First-principles data

| crystal | symmetry | case | method | result |
|---|---|---|---|---|
| La₄Y₂Ge₃Se₃ | C2/m, monoclinic | - | HISS | density of electronic states g(E) within roughly 0.4 eV on either side of the Fermi level 0.179 states/eV per atom |
| V₄Se₇S | P3m1, trigonal | AFM, alternating (0001) planes | MS-PBEl | density of electronic states g(E) within roughly 0.4 eV on either side of the Fermi level 0.453 states/eV per atom; largest single-site spin moment (m_max) 1.323 Bohr magnetons |